Computed values

compound  symmetry  functional  rubidium 4p occupation number per atom  occupied Rb 4p band centre relative to the VBM [eV]  niobium 4d occupation number per atom  occupied Nb 4d band centre relative to the VBM [eV]  oxygen 2p occupation number per atom  occupied O 2p band centre relative to the VBM [eV]
Rb5NbO4F2  Amm2, orthorhombic  r2SCAN  6.0  -9.02  2.8  -2.08  5.0  -0.96